Simulation summary

| Crystal | Space group | Case | Theory | Remark | Result |
|---|---|---|---|---|---|
| AgNO3 | R-3c | neutral oxygen monovacancy, 30-atom cell, μ_i = μ_i(pure element) | DFT-r2SCAN | - | formation energy 1.2 eV |
| Rh3Pt5 | I4/mmm | zinc substitutional on platinum (next to 8 Pt and 4 Rh), 20% Zn doping | optB86b-vdW | - | density of states within about 0.4 eV of the Fermi level 1.093 states/eV per atom |
| TaNb2Mo5 | I4/mmm | - | PET-MAD-S 1.6 (machine-learned potential) | - | lowest optical phonon at the zone centre (negative if imaginary) 111.9 cm⁻¹ |
| YSc5AlN7 | Cm | phosphorus substitutional on nitrogen (site 2 of 7), 1/14 substitution | DFT-HSE06 | doubtful: it includes the strain energy of another functional's geometry | substitution energy 2.1 eV |
| Sr2MgAg(110) | P4/mmm | 5.5 Å slab | mBEEF | doubtful: it includes the strain energy of another functional's geometry | surface energy 0.4 J/m2 |
| RhAuCu2 | P4/mmm | (110) surface, 3.9 Å film | rVV10 | - | density of states within about 0.2 eV of the Fermi level 1.452 states/eV per atom |
| Ti3IrRh2 | P4/mmm | - | DFT-PBEsol | - | density of states within about 0.4 eV of the Fermi level 1.030 states/eV per atom |
| CdInPS(11-20) | R3m | 6.2 Å slab | DFT-PBEsol | - | ionization energy 5.5 eV |
| Mg2Zn3S3Te2 | R3m | neutral zinc on the tellurium site (next to 4 Zn), calculated in a cell of 30 atoms | DFT-HSE06 | - | mean outward shift of the defect site's first shell of neighbours 0.016 Å; largest shift of a host atom 0.470 Å |
| Hf3TiBi4 | Pmmn | atomically thin sheet, number of layers: 1 | MACE-MPA-0 (machine-learned potential) | doubtful: it includes the strain energy of another functional's geometry | formation energy -0.1 eV/atom |
| Mg2YPd4Al | R-3m | La substituting for Y, 1 in 4 | MS-PBEl | - | density of states within about 0.4 eV of the Fermi level 0.411 states/eV per atom |
| HfMoO4(110) | I41/amd | 3.5 Å slab | DFT-HSE06 | - | electron affinity 2.3 eV |
| HfTiNiSi2 | I-4m2 | - | r2SCAN+rVV10 | - | volume 15 Å³/atom |
| SrMg2Rh2 | P4/mbm | neutral Sr vacancy, 30-atom cell, from the pure elements | SOGGA | doubtful: it includes the strain energy of another functional's geometry | formation energy 1.4 eV |
| CaThBr6 | Pmma | - | rVV10 | - | hole mass (harmonic mean over directions) 0.965 m_e; shear modulus (Hill average) 11.26 GPa; Young's modulus (Hill average) 29.74 GPa; Poisson's ratio (Hill average) 0.321 |
| orthorhombic RuB2 | - | - | DFT-r2SCAN | - | formation energy -0.3 eV/atom |
| Al5As3Se3 | Pmm2 | - | DFT-HSE06 | - | computed band gap 2.1 eV |
| Ag6Zn6Sn | C2/m | magnesium substitutional on zinc (site 1 of 2), 1/12 substitution | DFT-r2SCAN | - | substitution energy -0.1 eV |
| NbW3MoC5 | P3m1 | neutral carbon monovacancy (site 2 of 5), calculated in a cell of 40 atoms | HSE12s | - | density of states within about 0.4 eV of the Fermi level 0.209 states/eV per atom |
| Co4NiIn5 | P4/mmm | (110) surface, 6.5 Å film | DFT-r2SCAN | - | density of states within about 0.2 eV of the Fermi level 0.424 states/eV per atom; spin polarisation near the Fermi level -23.90 %; largest spin moment on one atom 1.825 μB |
| V4SbSe8 | F-43m | (001) surface, 10.2 Å film | DFT-HSE06 | - | net magnetic moment 0.6 μB/atom |
| MgHg2ZnTe4(11-20) | R3m | 9.0 Å slab | DFT-HSE06 | - | computed smallest direct gap 1.857 eV |
| Mn3Sn | - | (10-10) surface slab, ~9 Å thick, outermost Sn replaced by Ge | DFT-PBEsol | doubtful | mean distance to the nearest neighbour 2.416 Å; height between the outermost atoms 7.521 Å; distance from a replaced site to the nearest atom of the rest of the film 2.561 Å |
| Cs2KInBr4 | I4/mmm | - | DFT-r2SCAN | - | bulk modulus 14 GPa |
| SrCu3Si2 | P63/mmc | arsenic substitutional on silicon, 1/12 substitution | DFT-HSE06 | - | density of states within about 0.4 eV of the Fermi level 0.327 states/eV per atom |
| CoPTe(010) | P21/c | 5.8 Å slab | r2SCAN+rVV10 | - | surface energy 1.3 J/m2 |
| Y2Cu2Ga(110) | Cmmm | 3.9 Å slab | DFT-PBEsol | - | density of states within about 0.2 eV of the Fermi level 0.949 states/eV per atom |
| Nb3C2 | R-3c | neutral Nb vacancy, 40-atom cell, C-rich | r2SCAN+SOC | doubtful: it includes the strain energy of another functional's geometry | formation energy 3.5 eV |
| AgC2N3 | Pnma | Te substituting for Ag, 1 in 8 | DFT-PBEsol | - | largest spin moment on one atom 0.177 μB |
| Ga5Al3P2As6 | Pm | neutral Al vacancy (site 1 of 3), 32-atom cell, from the pure elements | r2SCAN+D3(BJ) | doubtful: it includes the strain energy of another functional's geometry | formation energy 4.4 eV |
| γ-Ge3N4 | Fd-3m | chlorine substitutional on nitrogen, 6.25% Cl doping | DFT-r2SCAN | - | lattice constant a 8.387 Å; mean distance from the doped site to its 4 nearest neighbours 2.490 Å; change in volume per atom 6.036 % |
| Cd2HgS2Se(010) | Imm2 | 6.3 Å slab | HSEsol | - | ionization energy 6.1 eV |